Simulation summary

According to PBEsol, Cu₃Ir [No. 25] (on the lattice of IrCo3) (remark: doubtful) has a density of electronic states g(E) within roughly 0.2 eV on either side of the Fermi level of 0.709 states/eV per atom.